First-principles data

Compound  Symmetry  Case  Functional  Result
chalcopyrite MgSiAs2  I-42d  -  r2SCAN  largest principal value of the lattice thermal conductivity tensor at room temperature calculated with the r²SCAN functional 21.35 W/mK
MgHfO3  R3c  -  r2SCAN  largest principal value of the lattice thermal conductivity tensor at room temperature calculated with the r²SCAN functional 13.54 W/mK
Ga2AlN3  Imm2  -  r2SCAN  largest principal value of the lattice thermal conductivity tensor at room temperature calculated with the r²SCAN functional 149.62 W/mK
InAlN2  Pna21  -  r2SCAN  largest principal value of the lattice thermal conductivity tensor at room temperature calculated with the r²SCAN functional 53.94 W/mK
Ca2ZrTiSi2O10  P-1  -  r2SCAN  largest principal value of the lattice thermal conductivity tensor at room temperature calculated with the r²SCAN functional 3.78 W/mK
Y2BeO4  Pnma  -  r2SCAN  largest principal value of the lattice thermal conductivity tensor at room temperature calculated with the r²SCAN functional 5.42 W/mK
Ag2SiO3  P212121  -  r2SCAN  largest principal value of the lattice thermal conductivity tensor at room temperature calculated with the r²SCAN functional 1.98 W/mK
Sc2MoO6  P42/mnm  -  r2SCAN  largest principal value of the lattice thermal conductivity tensor at room temperature calculated with the r²SCAN functional 7.22 W/mK
Sr2BeSi2O7  P-421m  -  r2SCAN  largest principal value of the lattice thermal conductivity tensor at room temperature calculated with the r²SCAN functional 5.03 W/mK
AlTa2O6  Cmmm  temperature: 300  r2SCAN  largest principal value of the lattice thermal conductivity tensor at room temperature calculated with the r²SCAN functional 11.74 W/mK; directionally averaged lattice thermal conductivity κl at room temperature for a monoisotopic composition (Peierls–Boltzmann equation, r2SCAN) 10.98 W/mK; r2SCAN BTE 4ph share of heat-carrying phonon scattering at room temperature 6.9 %; phonon mean free path at 50% cumulative lattice thermal conductivity at room temperature (BTE, r2SCAN) 52.1 nm; κph,a (300 K, r2SCAN BTE) 10.13 W/mK; lattice thermal cond. κ_latt ∥ b (T = 300 K, r2SCAN, Boltzmann eq.) 11.04 W/mK
BaLa2ZnO5  I4/mcm  -  r2SCAN  largest principal value of the lattice thermal conductivity tensor at room temperature calculated with the r²SCAN functional 2.77 W/mK
2H-CuAlO2  P63/mmc  -  r2SCAN  largest principal value of the lattice thermal conductivity tensor at room temperature calculated with the r²SCAN functional 78.49 W/mK